clean W(110), H2 adsorbed, 1.13 nm² periodic slab, gas held at 10 Pa | transition-state theory on r2SCAN+rVV10 (remark: the adsorbed molecule has a nearly broken bond) | log10 θ_eq of the intact molecule at 250 °C, neglecting reactions -4.5
amorphous SiO2 with 4.1 OH per nm², MoOF4 adsorbed on a full inhibitor layer of acetic acid (bound by AcOH + OH* → C2H3O2* + H2O; 3.4 per nm²), less one molecule per cell,, 1.45 nm² cell, gas at 10 Pa | transition-state theory on ωB97M-V//r2SCAN+rVV10 (remark: not checked against measurements; one patch of a glass that a learned potential made; the slab has a lower form; with estimated vibrations) | log10 θ_eq of the intact molecule at 400 °C, neglecting reactions -5.9